First-principles data

SiGe [I-4m2], [110] axis strained uniaxially by +1% by GW (G0W0@PBE) => calculated E_gap 0.86 eV; vs lab value: Si0.5Ge0.5 (alloy, amorphous): optical gap 1.45 eV (film, hydrogenated a-Si,Ge:H, about 50 at.% Ge, glow discharge, Tauc plot)
MnGa2O4 [Fd-3m] by revPBE => maximum local spin moment 4.464 μB; vs lab value: ordered moment 3.6 μB (cubic, for Mn, 4.2 K)
W2Ta [I4/mmm] by DFT-PBE => electronic DOS in a window of about ±0.2 eV centered on the Fermi energy 0.389 states/eV per atom, average electron speed at the Fermi level 7.601 10⁵ m/s, modulus of rigidity (Hill average) 119.4 GPa, Young's modulus (Voigt–Reuss–Hill average) 311.6 GPa, stiffness matrix element C11 446.9 GPa, stiffness matrix element C12 178.2 GPa
AlSbO3 [Pm-3m] by hybrid DFT (HSE06) => calculated smallest valence-to-conduction band gap at the same k-point 1.959 eV
tetragonal HfO2, at p = 15 GPa by DFT-PBE => volume change -6.806 %
NbTiSi2 [R-3m] by WC => electronic DOS in a window of about ±0.2 eV centered on the Fermi energy 0.590 states/eV per atom, average electron speed at the Fermi level 3.580 10⁵ m/s
Ge5SiN8 [F-43m], biaxially strained by -2% in the (001) plane by PET-OMat-S (machine-learned potential) => mean atomic volume 9.7 A^3/atom
CuAu-I ordered GaInAs2, biaxially strained by +0.8% in the (001) plane by hybrid DFT (HSE06) => calculated E_gap 0.64 eV; vs lab value: Ga0.5In0.5As (alloy, F-43m): band gap 0.72 eV (polycrystal, 300 K, direct, n = 5e16 to 2.5e18 cm-3, photoconductivity)